Computed values

Q: What does r2SCAN+rVV10 give for Si2H6 adsorbed on bare amorphous InGaZnO4 (coverage 0.86 per nm², reacted: split into SiOH3 (with O from the surface, unbound) and SiH3 (on O), 1 Si-Si bond opened) (remark: not checked against measurements; one small patch, and a learned potential made the glass; other products may be lower)?
A: The reaction energy for chemisorption from the gas, with reaction at the surface (negative = exothermic) is -2.55 eV.

Task: estimate the RPBE-D3//r2SCAN+rVV10 result for ZrCp(NMe2)3 adsorbed on α-cristobalite SiO2(101) with 4.9 single silanols per nm² (coverage 0.61 per nm², reacted: ZrC11H24N3 (with H from the surface, on O)) (remark: the same calculation in r2SCAN+rVV10 missed its lab check; other products may be lower).
Answer: reaction energy for chemisorption from the gas, with reaction at the surface (negative = exothermic) -2.05 eV